## Si0.5Ge0.5(100):OH,H with OH on Si and H on Ge in each dimer, alternating sides along the row, reaction Ge-H* + Hf(NMe2)4 → Ge-Hf(NMe2)3* + HNMe2 (Hf(NMe2)4 = tetrakis(dimethylamido)hafnium), simulation cell cross-section 1.22 nm²
rev-vdW-DF2//r²SCAN+rVV10 results
remark: r2SCAN+rVV10 missed its lab check on barriers; one random arrangement of the alloy
activation barrier (from the adsorbed state): 0.46 eV
transition-state energy (relative to the separated reactants): -0.45 eV

## pristine TiN(100), reaction C4H10N* + H2 → BuNH2 + H* at a full inhibitor layer of butylamine (bound by BuNH2 → C4H10N* + ½ H2; 5.6 per nm²), simulation cell cross-section 1.78 nm²
RPBE//r²SCAN+rVV10 results
remark: r2SCAN+rVV10 missed its lab check on layers' densities and losses
activation barrier (from the adsorbed state): 0.30 eV
transition-state energy (relative to the separated reactants): 0.53 eV
reaction energy (from the separated reactants to the adsorbed products): -0.05 eV
reaction energy (from the separated reactants to the separated products): -0.35 eV
reaction energy (from the separated reactants to the separated products, with the surface annealed): -0.48 eV
desorption energy of the gaseous product: -0.30 eV

## bare (110) face of tungsten, reaction C3H4F3S* → C3H4F3* + S* at a full inhibitor layer of CF3C2H4SH (bound by CF3C2H4SH → C3H4SF3* + ½ H2; 6.1 per nm²), simulation cell cross-section 1.48 nm²
optB88-vdW//r²SCAN+rVV10 results
remark: r2SCAN+rVV10 missed its lab check on layers' densities and losses; the top and products are at different molecules of the layer
activation barrier: 0.55 eV

## bare (0001) face of ruthenium, reaction C8H10N* + H2O → PhNMe2 + OH* at a full inhibitor layer of N,N-dimethylaniline (bound by PhNMe2 → C8H10N* + ½ H2; 1.9 per nm²), simulation cell cross-section 1.57 nm²
optB88-vdW//r²SCAN+rVV10 results
remark: r2SCAN+rVV10 missed its lab check on layers' densities and losses; a higher saddle may lie on the way
activation barrier (from the adsorbed state): 1.07 eV
transition-state energy (relative to the separated reactants): 0.65 eV

## noncrystalline HfO2 having OH at an areal density of 6.7 per nm², plus the surface species produced by Ru(dmbd)(CO)3 → Ru(dmbd)(CO)2* + CO, reaction Ru(dmbd)(CO)2* + H2 → Ru(dmbd)(CO)(H2)* + CO, simulation cell cross-section 1.19 nm²
r²SCAN+rVV10 results
remark: not checked against measurements; one patch of a glass that a learned potential made; the ligand could probably leave far faster unaided; the precursor's own reaction is doubtful
activation barrier (from the adsorbed state): 1.89 eV
transition-state energy (relative to the separated reactants): 1.76 eV

## 2×1 reconstruction of Si(100) with one NH2 and one H coadsorbed on each dimer and NH2 at the same end of every dimer in a row, reaction Si-H* + Ru(dmbd)(CO)3 → Si-Ru(CO)3(dmbd·H)* (Ru(dmbd)(CO)3 = tricarbonyl(2,3-dimethylbutadiene)ruthenium), simulation cell cross-section 1.18 nm²
r²SCAN+rVV10 results
remark: this method missed its lab check on barriers; the saddle may be that of another motion
activation barrier (from the adsorbed state): 1.62 eV
transition-state energy (relative to the separated reactants): 1.00 eV

## pristine NiAl(110), reaction C4H9S* → C4H9* + S* at a full inhibitor layer of butanethiol (bound by BuSH → C4H9S* + ½ H2; 6.5 per nm²), simulation cell cross-section 0.92 nm²
optB88-vdW//r²SCAN+rVV10 results
remark: r2SCAN+rVV10 missed its lab check on layers' densities and losses
activation barrier: 0.95 eV

## bare C54-TiSi2(001) slab, reaction C6H9* + H2 → hexyne + H* at a full inhibitor layer of 3-hexyne (bound by hexyne → C6H9* + H*; 2.6 per nm²), simulation cell cross-section 1.57 nm²
r²SCAN+rVV10 results
remark: this method missed its lab check on layers' densities and losses; the slab has a lower form
activation barrier (from the adsorbed state): 0.60 eV
transition-state energy (relative to the separated reactants): 0.48 eV
largest barrier from a minimum on the path itself: 0.84 eV

## α-cristobalite SiO2(101) with 4.9 OCH3 per nm², reaction MoOCl4 → MoOCl4* (with its Mo=O added across a bond of the surface's Si, which opens), 1.63 nm² cell
HSE06-D3(BJ)//r²SCAN+rVV10 results
remark: r2SCAN+rVV10 missed its lab check on barriers
activation barrier (from the adsorbed state): 3.24 eV
transition-state energy (relative to the separated reactants): 2.49 eV

## distorted cubic TaN(100), bare, reaction HfCp2Cl2 → Hf(C5H5)2Cl* + Cl* (HfCp2Cl2 = dichlorobis(cyclopentadienyl)hafnium), simulation cell cross-section 1.54 nm²
optB88-vdW//r²SCAN+rVV10 results
remark: r2SCAN+rVV10 missed its lab check on barriers; a structure isn't fully relaxed; its electronic state is in doubt; the ideal slab's distortion is peculiar to this cell
activation barrier (from the adsorbed state): 0.32 eV
transition-state energy (relative to the separated reactants): -2.11 eV

## model of the native oxide film on cobalt, wurtzite CoO(0001) with bridging OH at a surface density of 5.7 nm⁻², reaction Mo(NtBu)2(NMe2)2 → Mo(NtBu)2(NMe2)* + NMe2* (Mo(NtBu)2(NMe2)2 = bis(tert-butylimido)bis(dimethylamido)molybdenum), simulation cell cross-section 1.40 nm²
r²SCAN+rVV10 results
remark: this method missed its lab check on barriers; a lower path may exist
activation barrier (from the adsorbed state): 1.16 eV
transition-state energy (relative to the separated reactants): -0.78 eV

## bare Cu(111), reaction Ir(MeCp)(chd) → Ir(chd)* + MeCp* (Ir(MeCp)(chd) = (1,3-cyclohexadiene)(methylcyclopentadienyl)iridium), 0.88 nm² cell
rev-vdW-DF2//r²SCAN+rVV10 results
remark: r2SCAN+rVV10 missed its lab check on barriers
activation barrier (from the adsorbed state): 0.93 eV
transition-state energy (relative to the separated reactants): 0.26 eV